Calculated properties

| Formula | Space group | Case | Functional | Remark | Result | experimental value |
|---|---|---|---|---|---|---|
| Ga$_{2}$S$_{2}$Te | I4$_{1}$md | neutral V$_{\mathrm{S}}$, supercell of 30 atoms | GGA-PBEsol | - | average outward displacement of the defect's nearest neighbors 0.043 angstrom; greatest distance moved by any host atom 1.010 angstrom | - |
| ZnWO$_{4}$(001) slab | P2/c | 7.4 Å slab | PET-OMat-S (machine-learned potential) | - | γ$_{surf}$ 1.11 J m⁻² | - |
| L12 MnPt$_{3}$(111) slab | - | 6.8 Å slab | GGA-PBE | - | workfunction 5.23 eV | - |
| WReS$_{4}$ | C2/m | 2D form, 1L | PET-MAD-S 1.6 (machine-learned potential) | doubtful: it includes the strain energy of another functional's geometry | ΔE$_{f}$ -0.65 eV atom⁻¹ | - |
| wurtzite ZnO | P63mc | (10-10) surface, 8.4 Å film | HSE06@PBE | - | calculated band gap E$_{g}$ 2.71 eV | bulk ZnO (P63mc): band gap 3.44 eV |
| α-Ti$_{3}$C$_{2}$Si | - | neutral V$_{\mathrm{Si}}$, 48-atom cell, chemical potentials of the pure elements | GGA-PBEsol | - | defect formation energy 2.46 eV | - |
| Ga$_{3}$PAs$_{2}$ | P3m1 | neutral V$_{\mathrm{As}}$ (site 2 of 2), supercell of 24 atoms | GGA-PBE | doubtful: the moment doesn't fit the electron count, so bands are partly filled on this k-mesh | net μ$_{spin}$ per cell 0.556 μ_B; largest local magnetic moment (spin contribution) 0.037 μ_B | - |
| t-barium tetrafluorostannate | - | substitutional bismuth on the tin site (BiSn), 1 in 4 | MACE-MPA-0+D3(BJ) (machine-learned potential) | - | ΔE$_{sub}$ 0.95 eV | - |